Crystal, Theory, Remark, log10(k∞/cm³ molecule⁻¹ s⁻¹) at 100 °C on the triplet surface, log10(k∞/cm³ molecule⁻¹ s⁻¹) at 200 °C on the triplet surface, log10(k∞/cm³ molecule⁻¹ s⁻¹) at 300 °C on the triplet surface, log10(k∞/cm³ molecule⁻¹ s⁻¹) at 400 °C on the triplet surface
gas-phase oxygen atom transfer reaction Pt(PF3)3 + N2O → PtO(PF3)3 + N2, transition-state theory with Eckart tunneling on ωB97M-V//ωB97X-D3(BJ), "this method missed its lab check on rates; needs a change of spin, so may be far slower; a path in another spin may be far faster; strong spin-orbit coupling is left out; a far lower saddle may exist", -52.1, -43.7, -38.3, -34.5